Pt<sub>2</sub>B (Pnnm, orthorhombic) by r2SCAN meta-GGA → bulk modulus B<sub>0</sub> 250 GPa
TaNb5C6 (C2/m), (10-1) surface by r2SCAN meta-GGA → specific surface energy 1.59 J/m²
Ca5Pb2O8 (Immm) by HSE06 hybrid DFT → formation enthalpy -2.27 eV/atom
NiPtO3 (R-3), (01-12) surface, on: cation, u: Ni 6 by r²SCAN+U with 6 eV on Ni (remark: with the H2O split) → H<sub>2</sub>O adsorption energy at a metal or metalloid cation site -1.91 eV
K2La5In2Te6 (P-3m1) by DFT (PBEsol) → rigidity modulus 21 GPa, Young's modulus 53 GPa
Na<sub>2</sub>LiCaCuMo<sub>3</sub>O<sub>12</sub> (Ibca, orthorhombic) by r2SCAN meta-GGA → formation enthalpy -2.22 eV/atom
CrSi2O7 (C2) by r2SCAN meta-GGA → magnetic moment 0.00 μB per atom
AcNiGe (P4/nmm, tetragonal) by DFT (PBEsol) → formation enthalpy -0.62 eV/atom